Computed values

With PW91, we obtain for hexagonal InFeO3 (P63/mmc) a near-Fermi-level density of states (DOS, window half-width ≈ 0.2 eV) of 0.385 states/eV per atom, a spin polarisation in the vicinity of the Fermi level of 35.14 % and a largest local magnetic moment (spin contribution) of 3.890 μB. Calculations on TiMoN2 (P-6m2) (on the lattice of ZrMoN2) with SCAN yield a near-Fermi-level density of states (DOS, window half-width ≈ 0.2 eV) of 0.188 states/eV per atom and a ⟨vF⟩ of 2.136 10⁵ m/s. With vdW-DF, we obtain for RhCo (P6̄m2, hexagonal) (-2.4% (101̄0) biaxial strain) a near-Fermi-level density of states (DOS, window half-width ≈ 0.2 eV) of 1.153 states/eV per atom, a ⟨vF⟩ of 3.458 10⁵ m/s, a spin polarisation in the vicinity of the Fermi level of -21.46 %, a largest local magnetic moment (spin contribution) of 1.899 μB, an energy relative to the unstrained structure of 19.12 meV atom⁻¹ and a mean biaxial stress (tension positive) of -9.533 GPa. Experiment gives unstrained CoPd (phase not stated) an ordered moment of 2 μB (for Co, neutron diffraction). With PBEsol, we obtain for CoPd (R3̄m, rhombohedral) (uniaxial strain ε = -1% along [0001]) a near-Fermi-level density of states (DOS, window half-width ≈ 0.2 eV) of 1.096 states/eV per atom, a ⟨vF⟩ of 3.537 10⁵ m/s, a spin polarisation in the vicinity of the Fermi level of -74.69 %, a largest local magnetic moment (spin contribution) of 1.877 μB, an energy relative to the unstrained structure of 1.420 meV atom⁻¹ and a tension-positive uniaxial stress of -3.403 GPa. Calculations on CuSe (P4/nmm, tetragonal) (+2.4% biaxial strain in (001), no Poisson relaxation) with PBE+SOC yield a near-Fermi-level density of states (DOS, window half-width ≈ 0.2 eV) of 0.738 states/eV per atom. With PBE+D3(BJ), we obtain for SnSTe (P6̄m2, hexagonal) a near-Fermi-level density of states (DOS, window half-width ≈ 0.2 eV) of 0.427 states/eV per atom. With revPBE, we obtain for InS (P6₃mc, hexagonal) (remark: doubtful) a near-Fermi-level density of states (DOS, window half-width ≈ 0.2 eV) of 0.385 states/eV per atom. Calculations on CoNi3Si4 (R3) (+2% biaxial strain in the (0001) plane, other dimensions held) with r2SCAN yield a near-Fermi-level density of states (DOS, window half-width ≈ 0.2 eV) of 0.291 states/eV per atom. Calculations on MoRu₄ (P6̄m2, hexagonal) (+1% (0001) biaxial strain) with WC yield a near-Fermi-level density of states (DOS, window half-width ≈ 0.2 eV) of 0.949 states/eV per atom. With GFN1-xTB (tight binding), we obtain for PtMoSe4 (P-3m1) (remark: doubtful: it relaxed to a cell whose proportions differ from the given one's by over 8%) a near-Fermi-level density of states (DOS, window half-width ≈ 0.2 eV) of 0.584 states/eV per atom, an elastic stiffness c11 of 57.76 GPa, an elastic stiffness c12 of 77.58 GPa, an elastic stiffness c13 of 63.57 GPa, an elastic stiffness c33 of 139.2 GPa and an elastic stiffness c44 of -70.01 GPa. With PBEsol, we obtain for WNb₆ (Fmmm, orthorhombic) (uniaxial strain ε = +1.2% along [100]) a near-Fermi-level density of states (DOS, window half-width ≈ 0.2 eV) of 1.169 states/eV per atom, an energy relative to the unstrained structure of 1.133 meV atom⁻¹ and a tension-positive uniaxial stress of 2.350 GPa. With LDA, we obtain for CoPd₃Ni₂Si₃ (I4̄m2, tetragonal) (P = 12 GPa) a near-Fermi-level density of states (DOS, window half-width ≈ 0.2 eV) of 0.622 states/eV per atom.